First-principles data

Calculations on Hf$_3$O$_3$N$_2$ (Cm, no. 8) with r2SCAN yield an electrons per atom (filled shells, Hf 5d) of 1.8, a band centre from the valence band top (filled shells, Hf 5d) of -3.46 eV, an electrons per atom (filled shells, O 2p) of 4.9, a band centre from the valence band top (filled shells, O 2p) of -3.73 eV, an electrons per atom (filled shells, N 2p) of 4.2 and a band centre from the valence band top (filled shells, N 2p) of -1.67 eV.

Calculations on Al$_4$BeSc$_5$ (P4/mmm, no. 123) with r2SCAN yield an electrons per atom (filled shells, Sc 3d) of 1.9, a band centre from the Fermi level (filled shells, Sc 3d) of -1.71 eV, an electrons per atom (filled shells, Al 3p) of 2.4 and a band centre from the Fermi level (filled shells, Al 3p) of -2.57 eV.

Calculations on Ta$_4$ScB$_6$ (Cmmm, no. 65) with r2SCAN yield an electrons per atom (filled shells, Sc 3d) of 2.0, a band centre from the Fermi level (filled shells, Sc 3d) of -2.96 eV, an electrons per atom (filled shells, Ta 5d) of 3.9, a band centre from the Fermi level (filled shells, Ta 5d) of -3.10 eV, an electrons per atom (filled shells, B 2p) of 2.5 and a band centre from the Fermi level (filled shells, B 2p) of -4.35 eV.

With r2SCAN, we obtain for IrCoMg$_2$Ge$_2$ (Ibam, no. 72) an electrons per atom (filled shells, Co 3d) of 8.1, a band centre from the Fermi level (filled shells, Co 3d) of -1.84 eV, an electrons per atom (filled shells, Ir 5d) of 8.3, a band centre from the Fermi level (filled shells, Ir 5d) of -3.49 eV, an electrons per atom (filled shells, Ge 4s) of 1.6 and a band centre from the Fermi level (filled shells, Ge 4s) of -9.41 eV.

Calculations on UPu$_{3}$P$_{4}$ (Pm-3m, #221) with r2SCAN yield an electrons per atom (filled shells, U 6d) of 2.6, an electrons per atom (filled shells, U 5f) of 2.8, a band centre from the Fermi level (filled shells, U 5f) of -0.62 eV, an electrons per atom (filled shells, Pu 6d) of 2.4, an electrons per atom (filled shells, Pu 5f) of 5.2 and a band centre from the Fermi level (filled shells, Pu 5f) of -1.16 eV.

Calculations on Al$_2$CoTi$_3$C (Fd$\bar{3}$m, no. 227) with r2SCAN yield an electrons per atom (filled shells, C 2p) of 3.4 and a band centre from the Fermi level (filled shells, C 2p) of -3.28 eV.

Calculations on Al$_4$Pd$_3$ScLa$_2$ (P$\bar{4}$m2, no. 115) with r2SCAN yield an electrons per atom (filled shells, Pd 4d) of 9.3, a band centre from the Fermi level (filled shells, Pd 4d) of -3.50 eV, an electrons per atom (filled shells, Al 3p) of 2.2 and a band centre from the Fermi level (filled shells, Al 3p) of -2.25 eV.

Calculations on C$_{12}$H$_{20}$N$_2$O$_2$ (P$\bar{1}$, no. 2) with r²SCAN+rVV10 yield an electrons per atom (filled shells, C 2p) of 2.8, a band centre from the valence band top (filled shells, C 2p) of -5.34 eV, an electrons per atom (filled shells, H 1s) of 0.7, a band centre from the valence band top (filled shells, H 1s) of -5.54 eV, an electrons per atom (filled shells, O 2p) of 4.6 and a band centre from the valence band top (filled shells, O 2p) of -4.02 eV.

Calculations on BaSrRh2Sn2 (P4mm) with r2SCAN yield an electrons per atom (filled shells, Sn 5p) of 3.2 and a band centre from the Fermi level (filled shells, Sn 5p) of -2.65 eV.

Calculations on Zn$_2$CuBa (R3m, no. 160) with r2SCAN yield an electrons per atom (filled shells, Ba 5p) of 6.0, a band centre from the Fermi level (filled shells, Ba 5p) of -14.24 eV, an electrons per atom (filled shells, Cu 3d) of 9.8, a band centre from the Fermi level (filled shells, Cu 3d) of -3.04 eV, an electrons per atom (filled shells, Zn 3d) of 10 and a band centre from the Fermi level (filled shells, Zn 3d) of -7.40 eV.

With r2SCAN, we obtain for Pt$_2$ScY (Amm2, no. 38) an electrons per atom (filled shells, Y 4d) of 2.1, a band centre from the Fermi level (filled shells, Y 4d) of -2.92 eV, an electrons per atom (filled shells, Sc 3d) of 1.7, a band centre from the Fermi level (filled shells, Sc 3d) of -2.38 eV, an electrons per atom (filled shells, Pt 5d) of 9.0 and a band centre from the Fermi level (filled shells, Pt 5d) of -3.48 eV.

Calculations on PaAlSr$_2$O$_6$ (P2$_1$/c, no. 14) with r2SCAN yield an electrons per atom (filled shells, Al 3p) of 0.7, a band centre from the valence band top (filled shells, Al 3p) of -3.21 eV, an electrons per atom (filled shells, Pa 6d) of 1.8, a band centre from the valence band top (filled shells, Pa 6d) of -2.76 eV, an electrons per atom (filled shells, Pa 5f) of 1.6 and a band centre from the valence band top (filled shells, Pa 5f) of -1.54 eV.

With r2SCAN, we obtain for hafnium nickel tin half-Heusler an electrons per atom (filled shells, Sn 5p) of 3.1 and a band centre from the valence band top (filled shells, Sn 5p) of -2.73 eV.

Calculations on Ca$_7$Ge$_3$N$_2$ (Cmmm, no. 65) with r2SCAN yield an electrons per atom (filled shells, Ge 4s) of 1.7, a band centre from the Fermi level (filled shells, Ge 4s) of -7.71 eV, an electrons per atom (filled shells, Ge 4p) of 3.8, a band centre from the Fermi level (filled shells, Ge 4p) of -1.55 eV, an electrons per atom (filled shells, N 2p) of 4.9 and a band centre from the Fermi level (filled shells, N 2p) of -2.01 eV.

With r2SCAN, we obtain for Ni3ZnGa3 (R-3m) an electrons per atom (filled shells, Ga 4p) of 2.5 and a band centre from the Fermi level (filled shells, Ga 4p) of -4.26 eV.

Calculations on CsYSeO$_3$Cl$_2$ (P2$_1$/c, no. 14) with r²SCAN+rVV10 yield an electrons per atom (filled shells, Cl 3p) of 5.6, a band centre from the valence band top (filled shells, Cl 3p) of -0.58 eV, an electrons per atom (filled shells, O 2p) of 4.9 and a band centre from the valence band top (filled shells, O 2p) of -2.38 eV.

With r²SCAN+U, we obtain for Cr$_2$Hg$_6$O$_9$ (P2$_1$2$_1$2$_1$, no. 19) an electrons per atom (filled shells, Hg 5d) of 9.9, a band centre from the valence band top (filled shells, Hg 5d) of -5.14 eV, an electrons per atom (filled shells, Cr 3d) of 3.9, a band centre from the valence band top (filled shells, Cr 3d) of -4.02 eV, an electrons per atom (filled shells, O 2p) of 4.8 and a band centre from the valence band top (filled shells, O 2p) of -2.64 eV.

Calculations on YTaGe (I4/mmm) with r2SCAN yield an electrons per atom (filled shells, Ge 4p) of 3.1 and a band centre from the Fermi level (filled shells, Ge 4p) of -2.66 eV.

With r2SCAN, we obtain for OsPb$_2$LiO$_6$ (I4/m, no. 87) an electrons per atom (filled shells, Pb 6s) of 1.8, a band centre from the Fermi level (filled shells, Pb 6s) of -6.69 eV, an electrons per atom (filled shells, Pb 6p) of 0.9, a band centre from the Fermi level (filled shells, Pb 6p) of -4.42 eV, an electrons per atom (filled shells, Os 5d) of 4.9 and a band centre from the Fermi level (filled shells, Os 5d) of -6.02 eV.

With r2SCAN, we obtain for SnCu$_4$Sr$_2$Sb$_3$ (P$\bar{4}$m2, no. 115) an electrons per atom (filled shells, Sb 5s) of 1.7, a band centre from the Fermi level (filled shells, Sb 5s) of -9.69 eV, an electrons per atom (filled shells, Sb 5p) of 4.2 and a band centre from the Fermi level (filled shells, Sb 5p) of -3.09 eV.

Calculations on GaPd$_5$La$_2$ (I4mm, no. 107) with r2SCAN yield an electrons per atom (filled shells, La 5d) of 1.9, a band centre from the Fermi level (filled shells, La 5d) of -3.07 eV, an electrons per atom (filled shells, La 4f) of 0.2, a band centre from the Fermi level (filled shells, La 4f) of -2.62 eV, an electrons per atom (filled shells, Pd 4d) of 9.3 and a band centre from the Fermi level (filled shells, Pd 4d) of -3.30 eV.

With r2SCAN, we obtain for ZrTiC (Pmmn) an electrons per atom (filled shells, Zr 4d) of 3.0, a band centre from the Fermi level (filled shells, Zr 4d) of -1.83 eV, an electrons per atom (filled shells, Ti 3d) of 2.7, a band centre from the Fermi level (filled shells, Ti 3d) of -2.29 eV, an electrons per atom (filled shells, C 2p) of 3.3 and a band centre from the Fermi level (filled shells, C 2p) of -3.35 eV.

Calculations on LaCoSn2 (Cmcm) with r2SCAN yield an electrons per atom (filled shells, La 5d) of 2.3, a band centre from the Fermi level (filled shells, La 5d) of -2.38 eV, an electrons per atom (filled shells, La 4f) of 0.2, a band centre from the Fermi level (filled shells, La 4f) of -1.46 eV, an electrons per atom (filled shells, Co 3d) of 7.9 and a band centre from the Fermi level (filled shells, Co 3d) of -1.66 eV.

Calculations on bismuth octaborate (Bi$_2$B$_8$O$_{15}$) (P2$_1$, no. 4) with r2SCAN yield an electrons per atom (filled shells, Bi 6s) of 1.8, a band centre from the valence band top (filled shells, Bi 6s) of -7.73 eV, an electrons per atom (filled shells, Bi 6p) of 1.3, a band centre from the valence band top (filled shells, Bi 6p) of -3.32 eV, an electrons per atom (filled shells, B 2p) of 1.1 and a band centre from the valence band top (filled shells, B 2p) of -5.52 eV.

With r2SCAN, we obtain for AlSrB$_3$O$_6$F$_2$ (P2$_1$/c, no. 14) an electrons per atom (filled shells, Al 3p) of 0.6, a band centre from the valence band top (filled shells, Al 3p) of -3.92 eV, an electrons per atom (filled shells, B 2p) of 1.1, a band centre from the valence band top (filled shells, B 2p) of -4.42 eV, an electrons per atom (filled shells, O 2p) of 5.0 and a band centre from the valence band top (filled shells, O 2p) of -2.65 eV.

With r²SCAN+rVV10, we obtain for SnCsI$_2$Br perovskite (P4/mmm, no. 123) an electrons per atom (filled shells, Cs 5p) of 6.0, a band centre from the valence band top (filled shells, Cs 5p) of -9.68 eV, an electrons per atom (filled shells, Sn 5s) of 1.9, a band centre from the valence band top (filled shells, Sn 5s) of -6.76 eV, an electrons per atom (filled shells, Sn 5p) of 1.7 and an electrons per atom (filled shells, I 5p) of 5.4.

Calculations on SnPt$_2$SrSb (P2$_1$/m, no. 11) with r2SCAN yield an electrons per atom (filled shells, Pt 5d) of 9.2, a band centre from the Fermi level (filled shells, Pt 5d) of -3.55 eV, an electrons per atom (filled shells, Sn 5s) of 1.5, a band centre from the Fermi level (filled shells, Sn 5s) of -7.85 eV, an electrons per atom (filled shells, Sn 5p) of 2.9 and a band centre from the Fermi level (filled shells, Sn 5p) of -3.38 eV.

Calculations on MoAt$_3$ (P6$_3$/mcm, no. 193) with r²SCAN+rVV10 yield an electrons per atom (filled shells, Mo 4d) of 5.0, a band centre from the valence band top (filled shells, Mo 4d) of -2.02 eV, an electrons per atom (filled shells, At 6p) of 5.1 and a band centre from the valence band top (filled shells, At 6p) of -2.23 eV.

With r²SCAN+rVV10, we obtain for CdCu$_2$I$_3$Br (Cm, no. 8) an electrons per atom (filled shells, Br 4p) of 5.6 and a band centre from the valence band top (filled shells, Br 4p) of -3.84 eV.

With r2SCAN, we obtain for SnCoSb (F$\bar{4}$3m, no. 216) an electrons per atom (filled shells, Co 3d) of 8.1, a band centre from the Fermi level (filled shells, Co 3d) of -1.74 eV, an electrons per atom (filled shells, Sn 5s) of 1.5, a band centre from the Fermi level (filled shells, Sn 5s) of -7.84 eV, an electrons per atom (filled shells, Sn 5p) of 2.6 and a band centre from the Fermi level (filled shells, Sn 5p) of -4.29 eV.

With r2SCAN, we obtain for Fe$_5$Mg (F$\bar{4}$3m, no. 216) an electrons per atom (filled shells, Fe 3d) of 6.8 and a band centre from the Fermi level (filled shells, Fe 3d) of -2.38 eV.

With r2SCAN, we obtain for ZnRhCa (Imma, no. 74) an electrons per atom (filled shells, Rh 4d) of 8.9, a band centre from the Fermi level (filled shells, Rh 4d) of -1.96 eV, an electrons per atom (filled shells, Zn 3d) of 10 and a band centre from the Fermi level (filled shells, Zn 3d) of -7.26 eV.